DFT results

compound  symmetry  theory  net magnetic moment [μB/atom]
K9Pb  R-3  r²SCAN  0.12